With r2SCAN+rVV10, we obtain for GeO (germanium monoxide) (Imm2) a volume per atom of 19.8 Å^3/atom.